Within r2SCAN, BaAl2Sb2O7 in R32 is found to have an incompressibility of 61 GPa.